First-principles data

Br₈K₃RbTl₄ (R3̄m, no. 166) by r2SCAN+rVV10 => conduction-band effective mass parallel to the ab plane 0.38 m_0, effective electron mass in the c direction 0.69 m_0
P₄S₁₃V₂ (P1̄, no. 2) by r2SCAN+rVV10 => electron effective mass at 8° from the b axis 27 m_0
BrScTe (Pmmn, no. 59) by r2SCAN+rVV10 => electron mass parallel to the a-axis 1.0 m_0, b-axis electron effective mass 1.0 m_0, effective electron mass in the c direction 2.2 m_0
C₃₀H₂₄N₄ (P1̄, no. 2) by r2SCAN+rVV10 => electron effective mass along an axis tilted 18 degrees from [101̄] 13 m_0, electron effective mass along an axis tilted 25 degrees from [11̄1] 18 m_0, electron effective mass along an axis tilted 7 degrees from [110] 24 m_0
C9H10N2S (P-1) by r2SCAN+rVV10 => electron effective mass along an axis tilted 3 degrees from [011] 1.3 m_0, effective mass of electrons at an angle of 16° to the normal of the (100) plane 2.9 m_0, electron effective mass along an axis tilted 21 degrees from [011̄] 11 m_0
As₃Cd₃CsMg (Pmm2, no. 25) by r2SCAN+rVV10 => b-axis electron effective mass 0.14 m_0, electron mass parallel to the a-axis 0.17 m_0, effective electron mass in the c direction 0.17 m_0
AgAlTe₂ (Pmn2₁, no. 31) by r2SCAN+rVV10 => electron mass parallel to the a-axis 0.11 m_0, effective electron mass in the c direction 0.19 m_0, b-axis electron effective mass 0.29 m_0
Ba₂CoCsO₄ (Cmcm, no. 63) by r2SCAN+U => effective electron mass in the c direction 27 m_0, electron mass parallel to the a-axis 29 m_0
Cd₂SeTe₃Zn₂ (C2, no. 5) by r2SCAN+rVV10 => effective mass of electrons at an angle of 31° to the normal of the ab plane 0.11 m_0, b-axis electron effective mass 0.11 m_0, electron effective mass at 31° from the a axis 0.11 m_0
CuF₆MgSr (P3̄1c, no. 163) by DFT-r2SCAN => conduction-band effective mass parallel to the ab plane 37 m_0
MgN₂Ti (Pnma, no. 62) by DFT-r2SCAN => b-axis electron effective mass 0.32 m_0, electron mass parallel to the a-axis 1.3 m_0, effective electron mass in the c direction 3.5 m_0
ScAgPo2 (P-3m1) by r2SCAN+rVV10 => conduction-band effective mass parallel to the ab plane 0.50 m_0, effective electron mass in the c direction 2.2 m_0
Fr₂Nb₂O₇Ra (C2/m, no. 12) by DFT-r2SCAN => electron mass parallel to the a-axis 0.58 m_0, b-axis electron effective mass 1.1 m_0
CrLa₂O₆Zn (P1̄, no. 2) by r2SCAN+U => electron effective mass at 16° from the b axis 2.4 m_0, effective mass of electrons at an angle of 20° to the normal of the (100) plane 6.9 m_0, electron effective mass along an axis tilted 23 degrees from [101] 31 m_0
B₄BaSe₇ (Pmn2₁, no. 31) by DFT-r2SCAN => electron mass parallel to the a-axis 0.34 m_0, effective electron mass in the c direction 0.85 m_0, b-axis electron effective mass 2.5 m_0
GaAtCl (C2/m) by r2SCAN+rVV10 => b-axis electron effective mass 0.16 m_0, electron effective mass in a direction tilted 13 degrees from the c axis 0.50 m_0, effective mass of electrons at an angle of 13° to the normal of the (100) plane 6.5 m_0